- Sr$_{3}$Ru$_{2}$O$_{9}$ (space group P-1): r²SCAN single-crystal elastic constant C45 -4.6 GPa, single-crystal elastic constant C46 2.1 GPa, single-crystal elastic constant C56 -5.5 GPa
- Y2Pd4SnGe3 (space group P-4m2): r²SCAN single-crystal elastic constant C11 149 GPa, single-crystal elastic constant C12 83.9 GPa, single-crystal elastic constant C13 112 GPa, single-crystal elastic constant C33 159 GPa, single-crystal elastic constant C44 38.0 GPa, single-crystal elastic constant C66 38.7 GPa
- MoO$_{2}$(TeO$_{3}$) (space group P2$_{1}$/c): r2SCAN+rVV10 single-crystal elastic constant C44 4.6 GPa, single-crystal elastic constant C55 50.3 GPa, single-crystal elastic constant C66 9.1 GPa, single-crystal elastic constant C15 0.0 GPa, single-crystal elastic constant C25 -7.5 GPa, single-crystal elastic constant C35 29.2 GPa
- Ba5P2O2 (space group Fmmm): r2SCAN+rVV10 single-crystal elastic constant C44 18.0 GPa, single-crystal elastic constant C55 19.5 GPa, single-crystal elastic constant C66 -0.4 GPa